Calculated properties

Q: What does PBEsol give for a single W adatom on Al(111) with Cu in a quarter of its top layer (remark: not checked against measurements; a lower site may have been missed; the adatom is metastable, as it's lower once it enters or rearranges the surface; it may sink or react before it hops; the added element's arrangement is assumed)?
A: The adatom–surface atom exchange barrier, E$_{ex}$ is 0.072 eV.